First-principles data

Q: What does r2SCAN meta-GGA give for ordered Ta2.5Nb2.5Mn [No. 47]?
A: The calculated band gap is 0.00 eV.

Q: What does GGA-PBEsol give for Sn2InPd3 [No. 187] (at 1 GPa)?
A: The volume is 19.9 Å³ per atom.